Computed values

r2SCAN run on Ba2Al6O11 (Pnnm) finished: shear modulus = 72.8 GPa, Young's modulus = 183 GPa, Poisson ratio = 0.26, density = 4.28 g/cm³, hydrostatic bulk modulus = 126 GPa, universal anisotropy index = 0.13
r2SCAN+rVV10 run on ordered Rb0.5Li0.5Br (No. 63) finished: shear modulus = 7.9 GPa, Young's modulus = 20.7 GPa, Poisson ratio = 0.31, density = 3.42 g/cm³, hydrostatic bulk modulus = 18.3 GPa, universal anisotropy index = 2.3
r2SCAN run on B4CaIr4 (No. 86) finished: shear modulus = 72.9 GPa, Young's modulus = 198 GPa, Poisson ratio = 0.36, density = 12.4 g/cm³, hydrostatic bulk modulus = 232 GPa, universal anisotropy index = 1.0
r2SCAN run on Ag2Al7Sr3 (No. 166) finished: shear modulus = 41.4 GPa, Young's modulus = 101 GPa, Poisson ratio = 0.22, density = 4.23 g/cm³, hydrostatic bulk modulus = 61.3 GPa, universal anisotropy index = 0.04
r2SCAN+U run on CuMg6MnO8 (No. 123) finished: shear modulus = 100 GPa, Young's modulus = 251 GPa, Poisson ratio = 0.25, density = 4.28 g/cm³, hydrostatic bulk modulus = 170 GPa, universal anisotropy index = 0.51
r2SCAN run on As8AuNi3 (No. 148) finished: shear modulus = 73.5 GPa, Young's modulus = 183 GPa, Poisson ratio = 0.25, density = 8.01 g/cm³, hydrostatic bulk modulus = 121 GPa, universal anisotropy index = 0.48
r2SCAN run on Y2PdZn (P4/mmm) finished: shear modulus = 34.7 GPa, Young's modulus = 90.9 GPa, Poisson ratio = 0.31, density = 6.60 g/cm³, hydrostatic bulk modulus = 78.6 GPa, universal anisotropy index = 0.06
r2SCAN run on IrPd8 (No. 139) finished: shear modulus = 68.4 GPa, Young's modulus = 184 GPa, Poisson ratio = 0.34, density = 12.9 g/cm³, hydrostatic bulk modulus = 196 GPa, universal anisotropy index = 0.81
r2SCAN run on CrGeMn2 (No. 216) finished: shear modulus = 25.8 GPa, Young's modulus = 71.1 GPa, Poisson ratio = 0.38, density = 6.66 g/cm³, hydrostatic bulk modulus = 95.7 GPa, universal anisotropy index = 36
r2SCAN run on cadmium metagermanate (No. 15) finished: shear modulus = 40.5 GPa, Young's modulus = 108 GPa, Poisson ratio = 0.33, density = 5.94 g/cm³, hydrostatic bulk modulus = 102 GPa, universal anisotropy index = 0.55; vs measured: density = 5.7 g/cm³ (diopside type, direct density measurement)
r2SCAN run on Fe3InSnS2 (R-3m) finished: shear modulus = 45.1 GPa, Young's modulus = 112 GPa, Poisson ratio = 0.24, density = 6.51 g/cm³, hydrostatic bulk modulus = 71.7 GPa, universal anisotropy index = 0.18
r2SCAN run on AuHf2Mo (No. 123) finished: shear modulus = 53.0 GPa, Young's modulus = 143 GPa, Poisson ratio = 0.35, density = 14.4 g/cm³, hydrostatic bulk modulus = 159 GPa, universal anisotropy index = 0.06
r2SCAN run on AuCuNiZn (No. 47) finished: shear modulus = 63.3 GPa, Young's modulus = 168 GPa, Poisson ratio = 0.33, density = 12.2 g/cm³, hydrostatic bulk modulus = 166 GPa, universal anisotropy index = 0.76
r2SCAN run on GeO6PdTe (No. 163) finished: shear modulus = 73.5 GPa, Young's modulus = 190 GPa, Poisson ratio = 0.29, density = 6.50 g/cm³, hydrostatic bulk modulus = 140 GPa, universal anisotropy index = 0.60
r2SCAN run on Zr4Al (I4/m) finished: shear modulus = 41.3 GPa, Young's modulus = 108 GPa, Poisson ratio = 0.31, density = 6.00 g/cm³, hydrostatic bulk modulus = 95.7 GPa, universal anisotropy index = 0.52
r2SCAN run on LiPr2OsO6 (P21/c) finished: shear modulus = 58.3 GPa, Young's modulus = 150 GPa, Poisson ratio = 0.29, density = 7.76 g/cm³, hydrostatic bulk modulus = 114 GPa, universal anisotropy index = 0.62